Calculated properties

With LAK on r2SCAN geometries, we obtain for an O atom (bonded to 2 In and 1 Zn; 2.89 Å from the defect) at an O vacancy holding one H (charge +1; as H on metal; the missing O was bonded to 2 Ga and 1 Zn; nearest metals Ga at 1.7 Å, Zn at 2.2 Å, Ga at 2.2 Å, Zn at 2.8 Å and Ga at 3.2 Å) in In-Ga-Zn oxide (amorphous, 2:3:1 metal atomic ratio) (remark: such values missed their lab check; a learned potential made the glass; includes a lasting rearrangement of the glass) a ¹⁷O quadrupole coupling constant (C_Q) of 5.96 MHz. With optB88-vdW//rev-vdW-DF2, we obtain for CH₃CH* → CH₃* + CH* on Ir(100) (remark: not checked against measurements) a reaction energy E_rxn, non-interacting separate adsorbates of -0.38 eV. Calculations on Ga-doped polar orthorhombic Hf₀.₅Zr₀.₅O₂ (Pca2₁) with Ga on 12.5% of cation sites and charge-compensating vacancies on 3.12% of O sites ((111) film at +2% biaxial strain, one quasi-random Hf14Zr14Ga4O62 cell, uniform polarization reversal with oxygen crossing the cation planes, through Pbcm) with r2SCAN+rVV10 (remark: the polar phase is strongly distorted; includes an atom's hop to another site) yield an average displacement of the anions with respect to the cations of 0.889 Å and an effective charge per anion over the polarization reversal path of -2.02 e. With DD-r2SCAN, we obtain for chromium incorporated on the titanium sublattice in anatase (TiO₂) (net spin 1 μB at charge +3 and 2 μB at charge +2) (remark: the same atoms are lower as another defect; the spin is unsure; the carrier changes its orbital on the way; the host also self-traps holes; from an extrapolated curve; such barriers missed their lab check, and real ones can be far lower) a classical hole capture barrier at charge +2 from the configuration coordinate diagram of 0.02 eV. With BEEF-vdW on rev-vdW-DF2 geometries, we obtain for an ordered monolayer of the carboxylic acid C7HF5O2 (R-COOH → RCOO* + ½ H2, R = pentafluorophenyl) on unmodified platinum (111) (3 molecules per nm², 1 per cell) (remark: not checked against measurements) a monolayer formation energy per molecule from the uncoated substrate and the vapor (negative values favorable) of -0.23 eV and a work function Φ of the uncoated substrate of 5.92 eV. Calculations on the reaction Al(acac)(CH3)* → Al(CH3)* + acac* on Mo(111) (acac: acetylacetonate) with rev-vdW-DF2 yield a dTS(Al-O), breaking bond of 3.17 Å, a magnitude of the imaginary frequency at the transition state in the rigid-slab approximation of 45 cm^-1, a Bader charge on the adsorbate in the transition state (net) of -1.21 e and a ZPE correction to the forward barrier of -0.06 eV. Calculations on AlSb (F-43m) with a substitutional sulfur concentration of 1.1×10²¹ cm⁻³ (6.25% of the antimony sublattice) (periodic array of neutral dopants, at the undoped r2SCAN+rVV10 lattice, no spin-orbit coupling) with HSE06 on r2SCAN geometries (remark: not checked against measurements; its carriers are neither clearly free nor bound) yield a CBM-referenced L-valley energy of the dopant-free host of 0.191 eV and an energy separation of the Γ valley from the lowest conduction band minimum in the undoped crystal of 0.524 eV. Calculations on In on Sn's site next to In on Sn's site in rutile SnO2 [P42/mnm] (charge -1, spin 1/2, about Cs symmetry, nucleus: Sn with 6 O at 2.01 to 2.12 Å, 2.12 Å from the atom with the most spin) with HSE06 yield a net unpaired spin inside the atomic Voronoi polyhedron of -0.006 electrons, a s-orbital spin population in the atom's PAW sphere of -0.004 electrons, an integrated p spin density inside the atomic PAW sphere of -0.007 electrons, a d-orbital spin population in the atom's PAW sphere of -0.002 electrons and a Nf↑ − Nf↓ in the atom's PAW sphere of 0.001 electrons.